DFT results

[EV93] Au8CuGe2 in C2/m, neutral interstitial nitrogen atom (N_i), calculated in a cell of 33 atoms: average DOS within approximately ±0.4 eV of the Fermi level = 0.305 states/eV per atom
[PBEsol] O2Si in P6322, magnesium-on-silicon substitution (MgSi), 8.33% Mg-doped: net spin magnetization integrated over the cell = 2 μB, highest spin magnetic moment among all atomic sites = 0.302 μB
[SevenNet-0 (machine-learned potential)] Ba2Bi5Ge in I4mm, neutral germanium on the bismuth site (GeBi) (5-fold site), 32-atom supercell, elemental reference states: ΔEf = -0.01 eV
[MACE-MPA-0 (machine-learned potential)] Ag7Au in Fm-3m, neutral gold vacancy defect (VAu), in the gold-rich limit, using a cell of 32 atoms: ΔEf = 1.02 eV
[PBEsol] Ru2Ta(001) slab in I41/amd, 12.0 Å thick film: average DOS within approximately ±0.2 eV of the Fermi level = 0.920 states/eV per atom
[HSE06] double perovskite CoLa2O6Pt (remark: doubtful: it includes the strain energy of another functional's geometry): formation energy = -2.32 eV/atom
[PBEsol] AgO4Ru in C2/c, manganese-on-ruthenium substitution (MnRu), 1/4 substitution: substitutional energy = -2.30 eV
[PET-OMat-S+D3(BJ) (machine-learned potential)] CuFeO3 in R-3 (remark: not the ground state): elastic modulus C44 = 83.26 GPa, Poisson's ratio νH in the Hill approximation = 0.315, polycrystalline longitudinal elastic wave velocity vl = 7.150 km/s, polycrystalline transverse sound velocity = 3.718 km/s, elastic-constant Debye temperature TD = 575.0 K
[PBEsol] LiMgPdSn-type CoCrFeGe(110) slab, 6.0 Å thick film (remark: doubtful): net spin moment = 0.32 μB/atom
[HSE06] La6IrSn2 in P-62m, (10-10) surface, 14.7 Å film: electron work function = 2.44 eV
[HSEsol] A15 V3Pd in Pm-3n: average DOS within approximately ±0.4 eV of the Fermi level = 0.894 states/eV per atom
[HSE06] monazite-type CaO4S: a-axis lattice constant = 6.386 Å, length of lattice vector b = 6.929 Å, lattice constant c = 8.119 Å, angle between the a and c axes of the conventional cell = 126.2 °
[r2SCAN] CaO10V4 in Pm, hafnium-on-vanadium substitution (Hf_V) (site 2 of 4), 1/8 substitution: average DOS within approximately ±0.4 eV of the Fermi level = 0.172 states/eV per atom, near-EF spin polarization = -0.95 %, net spin magnetization integrated over the cell = 0.676 μB, highest spin magnetic moment among all atomic sites = 0.682 μB
[r2SCAN] Sr2AuBiO6 in C2/m, Y substituting for Sr, 1 in 10: a-axis lattice constant = 11.38 Å, length of lattice vector b = 5.604 Å, lattice constant c = 5.157 Å, ⟨d⟩ from the doped site to its 5 NNs = 2.361 Å, relative variation of the volume per atom = -0.085 %
[r2SCAN-L] SrMo8C9 in Cc, middle pair (remark: doubtful: it includes the strain energy of another functional's geometry): pairwise interaction energy ΔE_int (positive = repulsive) = -0.512 eV
[TM] Co2Si2Yb in Fmmm: average DOS within approximately ±0.4 eV of the Fermi level = 0.442 states/eV per atom